Computed values

Q: What does r2SCAN+rVV10 give for BaCaSi (P4/nmm, no. 129)?
A: The bulk elastic modulus is 33 GPa.

Task: estimate the HSE06 result for LiSrSb (Pnma).
Answer: calculated energy gap 1.2 eV